Simulation summary

| Compound | Symmetry | System | Method | Remark | Result |
|---|---|---|---|---|---|
| Hg4Zn2S3Te3 | P3m1, trigonal | - | SOGGA | - | lowest optical phonon at the zone centre (negative if imaginary) 13.46 cm⁻¹ |
| Na2GeSSe2 | Cmc21 | - | PET-MAD-S 1.6 (machine-learned potential) | - | lowest optical phonon at the zone centre (negative if imaginary) 50.59 cm⁻¹ |
| PtPdCuGa | P4mm, tetragonal | - | PET-OMAD-S (machine-learned potential) | - | lowest optical phonon at the zone centre (negative if imaginary) 87.67 cm⁻¹ |
| Mn5Al6 | Immm, orthorhombic | - | MACE-MPA-0 (machine-learned potential) | - | lowest optical phonon at the zone centre (negative if imaginary) 114.1 cm⁻¹ |
| CuGe2O5 | P-1, triclinic | - | MACE-MPA-0+D3(BJ) (machine-learned potential) | - | lowest optical phonon at the zone centre (negative if imaginary) 111.8 cm⁻¹ |
| SrCaMgH6 | P3m1, trigonal | - | N12 | - | lowest optical phonon at the zone centre (negative if imaginary) -363.1 cm⁻¹; mean electronic relative permittivity 5.081; long-wavelength refractive index (mean over directions) 2.254; birefringence (extraordinary less ordinary index) 0.044 |
| MgCuGaTe3 | Cm, monoclinic | - | PBEsol | - | lowest optical phonon at the zone centre (negative if imaginary) 42.51 cm⁻¹ |
| Y2Sc2BiSe3 | Cmmm, orthorhombic | - | PBEsol | - | lowest optical phonon at the zone centre (negative if imaginary) 54.40 cm⁻¹ |
| SnS2 | - | 2D form, in-plane ε_xx = ε_yy = +2.4% | LDA | - | lowest optical phonon at the zone centre (negative if imaginary) 195.8 cm⁻¹ |
| ordered Cu2PBr0.5Cl0.5 | I-4, tetragonal | - | MACE-MPA-0 (machine-learned potential) | - | lowest optical phonon at the zone centre (negative if imaginary) 28.00 cm⁻¹ |
| V5OsSi2 | P-4m2 | - | PBEsol | - | lowest optical phonon at the zone centre (negative if imaginary) 173.6 cm⁻¹ |
| FePdSb | P4/nmm, tetragonal | - | PET-OMat-S (machine-learned potential) | - | lowest optical phonon at the zone centre (negative if imaginary) 64.29 cm⁻¹ |
| CuHg2GaTe4 | I-4, tetragonal | - | PBEsol | - | lowest optical phonon at the zone centre (negative if imaginary) 28.94 cm⁻¹ |
| Ta5Mo2 | C2/m, monoclinic | - | EAM (force field) | - | lowest optical phonon at the zone centre (negative if imaginary) 82.65 cm⁻¹ |
| CsMnOSe | P4/nmm, tetragonal | - | PET-OMat-S (machine-learned potential) | not the ground state | lowest optical phonon at the zone centre (negative if imaginary) -43.93 cm⁻¹ |
| ordered Cd0.8Zn0.2S0.8Te0.2 | Imm2, orthorhombic | - | Stillinger-Weber (force field) | - | lowest optical phonon at the zone centre (negative if imaginary) 48.19 cm⁻¹ |
| VCrPt6 | P-6m2, hexagonal | - | PBEsol | - | lowest optical phonon at the zone centre (negative if imaginary) 49.06 cm⁻¹ |
| HfWCSi | R3m | - | MACE-MPA-0 (machine-learned potential) | - | lowest optical phonon at the zone centre (negative if imaginary) 97.68 cm⁻¹ |
| Sc3Au2Zn2Ge2 | Cm, monoclinic | - | SevenNet-0 (machine-learned potential) | - | lowest optical phonon at the zone centre (negative if imaginary) 34.57 cm⁻¹ |
| CdMnS2 | R3m, rhombohedral | - | SevenNet-0+D3(BJ) (machine-learned potential) | not the ground state | lowest optical phonon at the zone centre (negative if imaginary) 54.20 cm⁻¹ |
| Ca2Ni4AgBi3 | P-4m2, tetragonal | - | PET-OMat-S (machine-learned potential) | - | lowest optical phonon at the zone centre (negative if imaginary) -40.60 cm⁻¹ |
| HfPt2 | I4/mmm, tetragonal | - | PBEsol | - | lowest optical phonon at the zone centre (negative if imaginary) 89.57 cm⁻¹ |
| Co2NiCu | P2_1/m, monoclinic | - | EAM (force field) | - | lowest optical phonon at the zone centre (negative if imaginary) 92.35 cm⁻¹ |
| Mo3Hf2Ta3C8 | P2/m, monoclinic | - | r2SCAN | - | lowest optical phonon at the zone centre (negative if imaginary) -184.1 cm⁻¹ |